Simulation summary

[r2SCAN+rVV10] 1L-ZrSe2 on polar 1L-Ga2Se3 (α-In2Se3 type), 1×1 on 1×1 cells, the polar layer strained to fit, the polar layer's dipole towards ZrSe2, which lies on its fourfold side (remark: not checked against measurements; rough, as the gap is nearly or fully closed): ΔV (vacuum above minus vacuum below) = 1.187 V
[optB86b-vdW] ZrSe2 monolayer on a polar CuBiP2Se6 monolayer, √3×√3 on 1×1 cells, rotated by 30°, the polar layer strained to fit, the polar layer's dipole away from ZrSe2, which lies on its side without the Cu (remark: not checked against measurements): ΔV (vacuum above minus vacuum below) = -0.468 V
[rev-vdW-DF2] 1L-WSe2 on polar 1L-In2S3 (α-In2Se3 type), 2×2 on √3×√3 cells, rotated by 30°, the polar layer strained to fit, the polar layer's dipole towards WSe2, which lies on its fourfold side (remark: not checked against measurements): ΔV (vacuum above minus vacuum below) = 1.495 V
[HSE06-D3(BJ) on r2SCAN+rVV10 geometries] monolayer PtSe2 on a polar monolayer of α-In2Se3-type In2Te3, 2×2 on √3×√3 cells, rotated by 30°, the polar layer strained to fit, the polar layer's dipole away from PtSe2, which lies on its sixfold side (remark: not checked against measurements): ΔV (vacuum above minus vacuum below) = -1.099 V
[HSE06-D3(BJ) on r2SCAN+rVV10 geometries] 1L-PtSe2 on polar 1L-Al2Se3 (α-In2Se3 type), 1×1 on 1×1 cells, the polar layer strained to fit, the polar layer's dipole towards PtSe2, which lies on its fourfold side (remark: not checked against measurements): ΔV (vacuum above minus vacuum below) = 1.879 V